Simulation summary

a free-standing (100) film of 6 cation layers cut from polar orthorhombic (Pca21) Hf0.5Zr0.5O2, polar axis c, Hf and Zr in alternate planes, 1×2 cell, bare, doped with 1 N for O and 1 F for O per 51 Å² cell, dopants in the outermost cation layer at the face with the lower vacuum level before doping; r2SCAN+rVV10 (remark: not checked against measurements; the doped film is only metastable); average number of cations coordinated to N: 4; average bond length around nitrogen: 2.160 Å; average Bader charge on the nitrogen atoms: -1.68 e; average number of cations coordinated to F: 2; average bond length around fluorine: 2.250 Å; average Bader charge on the fluorine atoms: -0.79 e